tetragonal NiO4Sb in No. 109 | PBEsol | calculated energy band gap 0.00 eV
tetragonal Li2MgS4Si in No. 121 | r2SCAN (remark: without LO-TO splitting) | ω_max(Γ) 528 cm-1
V2Se3Te in R3m, on the lattice of Mo2Se3Te | HSE06 | near-Fermi-level density of states (DOS, window half-width ≈ 0.2 eV) 0.115 states/eV per atom | spin polarisation near the Fermi level 17.79 % | largest local magnetic moment (spin contribution) 1.445 Bohr magnetons
trigonal CrCs2H6Li in No. 164 | MS2 | ΔE_f -0.36 eV per atom
MgCu2SiSe4 in Pmn21, +1% uniaxial strain along [010], other dimensions held | PBEsol | conduction-band effective mass 0.12 mₑ
tetragonal La3RhSe2 in No. 139 | HSE06 | near-Fermi-level density of states (DOS, window half-width ≈ 0.2 eV) 0.544 states/eV per atom | polycrystalline shear modulus in the Voigt-Reuss-Hill approximation 31.84 GPa | Hill-averaged Young's modulus 82.18 GPa | C11 89.94 GPa | C12 59.67 GPa | C13 33.39 GPa
Cu2GeS3 in Imm2 | r2SCAN | lattice constant a 3.745 angstrom | b-axis length 11.10 angstrom | unit-cell parameter c 5.278 angstrom | crystal density 4.478 g/cc | mean NN distance 2.246 angstrom | minimum first-shell coordination distance d_min of Cu 2.272 angstrom; vs experiment: Cu2GeS3 (high-temperature, F-43m): density = 4.45 g/cm³
trigonal ReS4Se2V2 in No. 156, on the lattice of Ta2ReS4Se2 | HSE06+D3(BJ) | near-Fermi-level density of states (DOS, window half-width ≈ 0.2 eV) 0.254 states/eV per atom | spin polarisation near the Fermi level 97.82 % | largest local magnetic moment (spin contribution) 1.353 Bohr magnetons
GeHf5N8 in F-43m | PBEsol (remark: doubtful) | direction-averaged optical dielectric constant 9.597 | long-wavelength index of refraction (isotropic average) 3.098
tetragonal Cl5MoORb2 in No. 107, +2% biaxial strain in the (110) plane, other dimensions held | r2SCAN | calculated energy band gap 1.46 eV
orthorhombic AlC2Hf7N2 in No. 25 | r2SCAN | atomic volume 15.2 Å3/atom
orthorhombic Se (elemental selenium) in No. 63 | r2SCAN+rVV10 | median energy of optical excitations 2.717 eV